Computed values

With DFT-PBEsol, we obtain for Co2AgAl (P4/mmm) a density of states within about 0.2 eV of the Fermi energy of 1.202 states/eV per atom, a ⟨vF⟩ of 1.874 10⁵ m/s, a degree of spin polarisation around EF of -77.72 % and a max. atomic spin moment ms of 1.096 Bohr magnetons. Calculations on Y3GaO6 (Cmc21) (+1% biaxial strain in the (001) plane) with DFT-PBEsol yield an effective mass of electrons of 0.45 m0.